Simulation summary

At the r2SCAN molecular dynamics level, a recoiling Si atom in Si2N2O (sinoite structure, axes c < b < a, bonded to 3 N and 1 O, 200-atom cell at 0 K, kicked along [-1 -0.34 0.94], 36° from pointing at a bonded neighbour, on a line that passes 0.9 Å from the N atom 3.8 Å ahead) shows a peak displacement of the struck atom (11.9 eV recoil) of 1.01 Å, a peak displacement of the struck atom (17.2 eV recoil) of 1.56 Å, a peak displacement of the struck atom (20.6 eV recoil) of 2.60 Å, a peak displacement of the struck atom (24.8 eV recoil) of 3.13 Å, a peak displacement of the struck atom (29.7 eV recoil) of 4.13 Å and a peak displacement of the struck atom (32.6 eV recoil) of 5.71 Å.